With r2SCAN, we obtain for MgZrNi2Sb2 (I-42d, tetragonal) (600 K) a median mean free path Λ of thermal energy carriers of 22 nm, a thermal-conductivity-weighted median phonon group velocity of 2.9 km/s and a median lifetime of the phonons responsible for heat conduction of 6.4 ps. Calculations on BaSr4S5 (Immm) (at 600 K) with r2SCAN+rVV10 yield a phonon frequency below which 50% of the heat is carried for a grain size of 100 nm of 70 1/cm and a phonon frequency below which 90% of the heat is carried for a grain size of 100 nm of 138 1/cm.